DFT results

crystal & symmetry & system & method & calculated E_gap [eV] \\
\hline
Ge3 N8 Si3 & Pm, #6 & -0.75% (001) biaxial strain & PBEsol & 3.38 \\